DFT results

AlMe3 adsorbed on amorphous Si3N4 with 4.3 F and 4.3 NH per nm², coverage 0.86 per nm², intact
functional: HSE06-D3//r2SCAN+rVV10
remark: not checked against measurements; one small patch, and a learned potential made the glass; the surface is metastable, as it has a lower form
adsorption energy (against half a free Al2Me6 molecule): -0.65 eV

brookite-type TiO2 in which hafnium replaces 1 of the titanium atoms in 8 formula units, at equilibrium lattice parameters
functional: DFT (LDA)
remark: the same calculation in r2SCAN+rVV10 missed its lab check; these methods wrongly put other TiO2 phases below rutile; the brookite cell's phonons weren't tested
energy relative to the rutile phase: -37.5 meV per formula unit

gas-phase reaction PbBr → Pb + Br
functional: a collision-limit estimate on PBE0-D3(BJ)
remark: not checked against measurements; spin-orbit coupling is treated only roughly
log10 of an upper bound on the high-pressure rate constant in s⁻¹ (200 °C): -15.6
log10 of an upper bound on the high-pressure rate constant in s⁻¹ (300 °C): -10.5
log10 of an upper bound on the high-pressure rate constant in s⁻¹ (400 °C): -6.9

bare TiN(100), surface Ti atom (bonded to H and 5 N; 0.1 Å below the adsorbate-free surface's top heavy atom; one of 2 alike) beside intact adsorbed Si2H6, coverage 0.86 per nm²
functional: RPBE ΔSCF on r2SCAN+rVV10 geometries
remark: its lab check passed, but had no case like this
core-level Ti 2p3/2 binding-energy shift (relative to the substrate's own line): 0.05 eV